| crystal | space group | system | method | remark | result |
|---|---|---|---|---|---|
| C4 Hf1 Mo1 Si2 | P3m1 | biaxial ε∥ = +2%, (0001) plane | SOGGA11 | doubtful: the average over energy may be far from the value at the Fermi level itself, and can even change the other way | D(E) averaged from about 0.2 eV below to about 0.2 eV above EF 0.326 states/eV per atom |
| Mg3Y2Lu | P4/mmm | - | rMS-RPBEl | - | D(E) averaged from about 0.2 eV below to about 0.2 eV above EF 1.138 states/eV per atom |
| Al2 Pd1 Zr2 | P4/mbm | - | PBEsol | - | D(E) averaged from about 0.2 eV below to about 0.2 eV above EF 0.462 states/eV per atom |
| Al1 La1 Zn1 | Ima2 | - | r2SCAN+rVV10 | - | D(E) averaged from about 0.2 eV below to about 0.2 eV above EF 0.372 states/eV per atom |
| HfTaF6 | Fm-3m | - | LDA+U | doubtful: a missing or small moment may come from starting with too little spin, or none | D(E) averaged from about 0.2 eV below to about 0.2 eV above EF 1.028 states/eV per atom |
| Ag2 Ba1 Mg1 | R-3m | - | AM05 | - | D(E) averaged from about 0.2 eV below to about 0.2 eV above EF 0.511 states/eV per atom; avg. Fermi velocity vF 6.152 10⁵ m/s; GH 19.79 GPa; Young's modulus (Voigt–Reuss–Hill average) 50.55 GPa; elastic modulus C11 78.13 GPa; elastic modulus C12 31.16 GPa |
| WTiC | P-3m1 | on the lattice of WMoC | PBEsol | - | D(E) averaged from about 0.2 eV below to about 0.2 eV above EF 0.580 states/eV per atom; directionally averaged bare plasma frequency 3.451 eV; basal-plane Drude plasma energy ħω_p 3.834 eV; c-axis unscreened plasma energy 2.515 eV; ρ0λ averaged over transport directions 12.95 10⁻¹⁶ Ω m²; in-plane ρ0 × λ (⊥ c) 10.79 10⁻¹⁶ Ω m² |
| Mo2 Si1 Sn3 | Fmm2 | - | BEEF-vdW | - | D(E) averaged from about 0.2 eV below to about 0.2 eV above EF 0.447 states/eV per atom |
| Cu7Ge | Fm-3m | +0.75% shear strain between [110] and [001] | HSE06 | - | D(E) averaged from about 0.2 eV below to about 0.2 eV above EF 0.235 states/eV per atom; E_strain 0.173 meV/atom; shear stress component 0.589 GPa |
| Au1 Cu2 Pd1 Pt1 | Cm | external pressure of 5 GPa | r2SCAN | - | D(E) averaged from about 0.2 eV below to about 0.2 eV above EF 0.384 states/eV per atom |
| Al4PNSb2 | P-4m2 | - | LDA | - | D(E) averaged from about 0.2 eV below to about 0.2 eV above EF 0.103 states/eV per atom; GH 35.19 GPa; Young's modulus (Voigt–Reuss–Hill average) 91.74 GPa; elastic modulus C11 127.0 GPa; elastic modulus C12 57.10 GPa; elastic modulus C13 59.38 GPa |
| C3 Hf2 Mo1 | P3m1 | - | OFR2 | - | D(E) averaged from about 0.2 eV below to about 0.2 eV above EF 0.633 states/eV per atom |